Computed values

Within r²SCAN, Rb2KTlF6 (C2/m) is found to have a 4p-projected electron count per Rb site in the occupied bands of 6.0, a Rb 4p-band center vs. VBM (occupied states) of -7.19 eV, a 3p-projected electron count per K site in the occupied bands of 6.0, a K 3p-band center vs. VBM (occupied states) of -9.35 eV, a 6s-projected electron count per Tl site in the occupied bands of 0.6 and a Tl 6s-band center vs. VBM (occupied states) of -4.11 eV.
Within r²SCAN+rVV10, Mn₂VSe₃ (P2₁/m, monoclinic) is found to have a 3d-projected electron count per Mn site in the occupied bands of 5.4, a normalized first moment of the occupied Mn 3d projected density of states about E_F of -3.00 eV, a 3d-projected electron count per V site in the occupied bands of 3.8, a normalized first moment of the occupied V 3d projected density of states about E_F of -1.55 eV, a 4p-projected electron count per Se site in the occupied bands of 4.8 and a normalized first moment of the occupied Se 4p projected density of states about E_F of -3.28 eV.
MnPtCuZn (F4̄3m, cubic) was studied in r²SCAN, where its 3d-projected electron count per Zn site in the occupied bands equals 10 and its normalized first moment of the occupied Zn 3d projected density of states about E_F equals -7.63 eV.
Within r²SCAN, YScIrO₆ (P3̄1c, trigonal) is found to have a 2p-projected electron count per O site in the occupied bands of 4.9 and an O 2p-band center vs. VBM (occupied states) of -2.90 eV.